Computed values

Formula & Space group & Theory & Bulk elastic modulus [GPa] \\
\hline
CuAgGa2Se4 & I-4 & DFT-r2SCAN & 64 \\
AuBa2CuO4 & C2/m, #12 & CAM-B3LYP & 82 \\
Nb2TaV2 & Cm, #8 & DFT-PBEsol & 189 \\
Ge3Se4Sn3Te2 & Cm, #8 & PET-OMAD-S (machine-learned potential) & 38 \\
InPd3 & Pmmn, #59 & DFT-PBEsol & 173 \\
As2BaNa4 & R-3m, #166 & DFT-PBEsol & 28 \\
AlCuY2 & P4/mmm, #123 & DFT-PBEsol & 72 \\
PV3 & Pm-3n, #223 & SevenNet-0 (machine-learned potential) & 193 \\
Ag2Cu2LaLuZn6 & Imm2, #44 & DFT-PBEsol & 99 \\
Ge2HfO8Ti & Cmm2, #35 & PET-OMAD-S (machine-learned potential) & 218 \\
AuCuZr2 & Pmm2, #25 & PET-OMat-S (machine-learned potential) & 120 \\
BiCl6InRb2 & R3, #146 & DFT-PBEsol & 17 \\
YNiB2 & Amm2 & DFT-PBEsol & 138 \\
Cd4Hg2SSe4Te & Cm, #8 & Stillinger-Weber (force field) & 52 \\
N4Ta3V3 & P4mm, #99 & PET-OMat-S (machine-learned potential) & 292 \\
BiInS3 & Cmc2_1, #36 & HSE06+D3(BJ) & 40 \\
B2BaCu2 & I4/mmm, #139 & MACE-MPA-0 (machine-learned potential) & 68 \\
MoS3TaTe & P3m1, #156 & rVV10 & 44 \\
CuMoTi2 & P4/mmm, #123 & SevenNet-0 (machine-learned potential) & 130 \\
Ba2Sr2In3GaAl4 & I4mm & PET-OMat-S (machine-learned potential) & 30 \\
Cu5PZr & P4/mmm, #123 & DFT-PBEsol & 135 \\
KNa3S2 & P-4m2 & DFT-PBEsol & 26 \\
FrKBrCl & P2/m & DFT-PBEsol & 14 \\
LuSbSr & I4/mmm, #139 & MACE-MPA-0 (machine-learned potential) & 38 \\